## ZrHfC2(10-10) (R-3m), 4.7 Å thick film
PET-OMat-S (machine-learned potential) results
surface energy: 3.60 J/m²

## RuCoSi2 (P21), (100) surface, 4.6 Å film
SevenNet-0 (machine-learned potential) results
surface energy: 2.14 J/m²

## GeSnSTe(11-20) (R3m), 4.2 Å thick film
DFT (PBE) results
surface energy: 0.13 J/m²

## SiGeO4 (Cmmm), (100) surface, 6.1 Å film
DFT (PBEsol) results
remark: doubtful: it includes the strain energy of another functional's geometry
surface energy: 1.05 J/m²

## CdZnS2(11-20) (P3m1), 7.9 Å thick film
PBE+D3(BJ) results
remark: doubtful: it includes the strain energy of another functional's geometry
surface energy: 0.50 J/m²

## NaNiSe2 (C2/c), (001) surface, 4.9 Å film
DFT (PBE) results
remark: doubtful: it includes the strain energy of another functional's geometry
surface energy: 0.33 J/m²

## orthorhombic nickel monosilicide(100) (Pnma), 10.2 Å thick film
DFT (PBE) results
remark: doubtful: it includes the strain energy of another functional's geometry
surface energy: 2.22 J/m²

## CuAl3(110) (P4/mmm), 3.9 Å thick film
DFT (PBEsol) results
surface energy: 1.34 J/m²

## hexagonal close-packed nickel(10-10), 8.6 Å thick film
EAM (force field) results
surface energy: 1.73 J/m²
observed: Ni (Fm-3m): mean surface energy 1.81 J/m² (solid-vapor, at the melting point)

## NbWC2 (P4/mmm), (110) surface, 4.4 Å film
DFT (PBEsol) results
surface energy: 1.57 J/m²

## cubic indium nitride(110), 14.1 Å thick film
vdW-DF-cx results
remark: doubtful: it includes the strain energy of another functional's geometry
surface energy: 1.59 J/m²

## cubic indium phosphide(110) (F-43m), 6.2 Å thick film
DFT (PBEsol) results
surface energy: 0.73 J/m²
observed: surface energy 0.86 J/m² (single crystal, (110) face, indentation bend fracture)

## SiSn(11-20) (P63/mmc), 7.6 Å thick film
DFT (PBEsol) results
surface energy: 0.74 J/m²

## CoPtAl2 (Pmc21), (010) surface, 20.6 Å film
DFT (PBEsol) results
surface energy: 2.17 J/m²

## m-zirconia(001), 5.2 Å thick film
SevenNet-0 (machine-learned potential) results
surface energy: 1.03 J/m²
observed: ZrO2 (monoclinic, P21/c): mean surface energy 3.4 J/m² (surface enthalpy, anhydrous surface, averaged over facets, calorimetry on nanoparticles)

## Mg2Zn3Te5(010) (R3m), 6.6 Å thick film
PBE+D3 results
surface energy: 0.44 J/m²